DFT results

rVV10 gives trigonal thallium tin selenide (TlSnSe3) (No. 162) a bulk modulus of 28 GPa.

PBEsol gives CrAu5 (P2/m) (remark: not the ground state; doubtful: it relaxed to a cell whose proportions differ from the given one's by over 8%) a bulk modulus of 163 GPa.

HSE06 gives tetragonal Mn-Al-Sn compound MnAlSn (No. 107) a bulk modulus of 143 GPa.

PBEsol gives orthorhombic B4GaP4Sb (No. 44) a bulk modulus of 132 GPa.

PET-OMat-S (machine-learned potential) gives orthorhombic manganese silicide (Mn5Si) (No. 65) a bulk modulus of 179 GPa.

PET-OMAD-S (machine-learned potential) predicts that D03 AlCu3 has a bulk modulus of 133 GPa.

PBEsol predicts that cubic barium strontium gold antimonide (BaSrAuSb) (No. 216) has a bulk modulus of 40 GPa.

SevenNet-l3i5 (machine-learned potential) gives orthorhombic Mg-Zr compound MgZr3 (No. 59) a bulk modulus of 81 GPa.

r2SCAN predicts that rhombohedral CaO6Sb2Zr (No. 146) (remark: doubtful) has a bulk modulus of 64 GPa.

PBEsol predicts that orthorhombic Cu-Rh-Al compound Cu3RhAl4 (No. 65) has a bulk modulus of 154 GPa.

PBEsol predicts that tetragonal Ag-Rh-Co-Al compound AgRhCo4Al6 (No. 139) has a bulk modulus of 181 GPa.

PBEsol gives In2Ga2AlAs5 (I-4m2) a bulk modulus of 64 GPa.

PBEsol predicts that tetragonal Zr-Ni-Al compound ZrNi6Al (No. 123) has a bulk modulus of 198 GPa.

PBEsol gives orthorhombic Sr-Li-In-Pd compound SrLiIn4Pd2 (No. 71) a bulk modulus of 61 GPa.

PBEsol gives cubic Ru-Ga-Al compound Ru2GaAl (No. 225) a bulk modulus of 226 GPa.

PBEsol gives monoclinic CdHgSSe3Zn2 (No. 8) a bulk modulus of 60 GPa.